Ir4Co(110) surface [I4/m], 8.4-Å-thick slab by PBEsol => mean NN distance 2.545 Å, z_max − z_min of the slab's atomic positions 7.193 Å, shortest nearest-neighbor distance 2.518 Å
TiVC(110) surface [I4_1md], 8.5-Å-thick slab by r2SCAN => mean NN distance 2.001 Å, z_max − z_min of the slab's atomic positions 6.736 Å, shortest nearest-neighbor distance 1.942 Å
Ta4NbGe3 [I4/mcm], (100) surface, 10.1 Å film by r2SCAN => mean NN distance 2.627 Å, z_max − z_min of the slab's atomic positions 9.087 Å, shortest nearest-neighbor distance 2.568 Å
Pd2Te2SeS(100) surface [P2_1], 12.2-Å-thick slab by PBEsol => mean NN distance 2.417 Å, z_max − z_min of the slab's atomic positions 11.46 Å, shortest nearest-neighbor distance 2.269 Å
MgLa2HfO6, (11-20) surface slab, ~11 Å thick, outermost O replaced by Se by PBEsol => mean NN distance 2.147 Å, thickness excluding van der Waals radii 12.19 Å, nearest-neighbor distance between a substituted site and the rest of the film 2.570 Å
MgNbZn2(110) surface [P4/mmm], 4.1-Å-thick slab by r2SCAN => mean NN distance 2.697 Å, z_max − z_min of the slab's atomic positions 2.815 Å, shortest nearest-neighbor distance 2.680 Å
MnFeS3(010) surface [P2_1/m], 6.5-Å-thick slab by PBEsol (remark: doubtful) => mean NN distance 2.131 Å, z_max − z_min of the slab's atomic positions 5.543 Å, shortest nearest-neighbor distance 2.088 Å
Cd3HgSeTe3(010) surface [Cm], 9.1-Å-thick slab by HSE06 => mean NN distance 2.705 Å, z_max − z_min of the slab's atomic positions 7.479 Å, shortest nearest-neighbor distance 2.605 Å
Ta2TiSiC4(11-20) surface [P3m1], 6.5-Å-thick slab by r2SCAN => mean NN distance 1.933 Å, z_max − z_min of the slab's atomic positions 5.101 Å, shortest nearest-neighbor distance 1.794 Å
ZrTa2NbN4(110) surface [P4mm], 11.0-Å-thick slab by r2SCAN => mean NN distance 2.146 Å, z_max − z_min of the slab's atomic positions 9.320 Å, shortest nearest-neighbor distance 2.044 Å
Mg4Sc5Rh [P4/mmm], (110) surface, 9.2 Å film by r2SCAN => mean NN distance 2.969 Å, z_max − z_min of the slab's atomic positions 6.995 Å, shortest nearest-neighbor distance 2.578 Å
Nb2Ir2In(101) surface [P4/mbm], 9.6-Å-thick slab by r2SCAN => mean NN distance 2.645 Å, z_max − z_min of the slab's atomic positions 8.698 Å, shortest nearest-neighbor distance 2.455 Å